Calculated properties

We ran transition-state theory on HSE06-D3(BJ)//r²SCAN+rVV10 with a ωB97M-V cluster correction on the etch step (*Si)(*SiH)SiF2 + HCl(g) → (*SiH)SiClF2 + *SiH (HCl breaking the Si-Si back bond; once the site has reacted with 1 HF) on hydrogen-terminated silicon (110) with one Si-H bond per top-layer atom (simulation box with 1.25 nm² in-plane area) (remark: r2SCAN+rVV10 missed its lab check on barriers) and found that its log10 of the rate of crossing the barrier in s⁻¹ (from the gas at 1 Torr, per free site, 25 °C) is -28.2, its log10 of the rate of crossing the barrier in s⁻¹ (from the gas at 1 Torr, per free site, 250 °C) is -14.9, its log10 of the rate of crossing the barrier in s⁻¹ (from the gas at 1 Torr, per free site, 600 °C) is -7.6, its log10 of the rate constant of crossing the barrier in s⁻¹ (from the adsorbed state, 25 °C) is -22.2 and its log10 of the rate constant of crossing the barrier in s⁻¹ (from the adsorbed state, 250 °C) is -7.6.

When the etch step (*O)3SiF + FNO(g) → (*O)2SiF2 + *ONO (FNO breaking the Si-O back bond) on amorphous SiO2 with 4.1 OH per nm² (at the Si that starts bonded to F at 1.58, O at 1.60, O at 1.61 and O at 1.63 Å, whose 1.60 Å bond breaks, 1.45 nm² cell) is calculated with transition-state theory on r²SCAN+rVV10 (remark: this method missed its lab check on barriers; a lower path may exist; one patch of a glass that a learned potential made; one site of one small amorphous model; the reference surface relaxed to a lower form; the surface is metastable, as it has a lower form), the log10 of the rate of crossing the barrier in s⁻¹ (from the gas at 1 Torr, per free site, 25 °C) is 0.2, the log10 of the rate of crossing the barrier in s⁻¹ (from the gas at 1 Torr, per free site, 250 °C) is 0.7, the log10 of the rate of crossing the barrier in s⁻¹ (from the gas at 1 Torr, per free site, 600 °C) is 1.1, the log10 of the rate constant of crossing the barrier in s⁻¹ (from the adsorbed state, 25 °C) is 2.7, the log10 of the rate constant of crossing the barrier in s⁻¹ (from the adsorbed state, 250 °C) is 6.4 and the log10 of the rate constant of crossing the barrier in s⁻¹ (from the adsorbed state, 600 °C) is 8.3.